DFT results

We ran PBEsol on the (101) facet of Li2O (lithium oxide) (P42/mnm, #136) (12.4 Å thick film) and found that its electron affinity is 1.08 eV. When the (010) O4PdSr2 surface (Pbam, #55) (9.8 Å thick film) is calculated with PBEsol, the electron affinity is 3.13 eV. When the (100) Pb4SnTe5 surface (I4/mmm, #139) (4.5 Å thick film) is calculated with LDA, the electron affinity is 3.99 eV. When the (100) MgPb2S3 surface (Immm, #71) (7.9 Å thick film) is calculated with MS1, the electron affinity is 2.82 eV. We ran optB88-vdW on the (001) Ag2GeS4Sr surface (I222, #23) (3.8 Å thick film) and found that its electron affinity is 4.04 eV. We ran HISS on the (100) AgCuF3 surface (Pnma, #62) (11.1 Å thick film) (remark: doubtful) and found that its electron affinity is 4.20 eV. We ran LDA on the (11-20) AsClSr2 surface (R-3m, #166) (6.7 Å thick film) and found that its electron affinity is 2.68 eV. When the (100) surface of RbBa2TaO5 (Immm) (6.1 Å film) is calculated with HSE06, the electron affinity is 1.14 eV. When the (11-20) IrKS2 surface (P-3m1, #164) (11.0 Å thick film) is calculated with r²SCAN, the electron affinity is 2.84 eV. When the (100) facet of BaAl2S4 (barium thioaluminate) (I422, #97) (3.8 Å thick film) is calculated with r2SCAN+D4, the electron affinity is 2.57 eV. When a two-dimensional structure of STeW (P63mc, #186) (2 monolayers) is calculated with PBEsol (remark: doubtful), the electron affinity is 3.13 eV. When the point defect I_Br in a sheet of C3NH5Br (site fraction 1/4) is calculated with PBEsol (remark: doubtful), the electron affinity is 3.03 eV.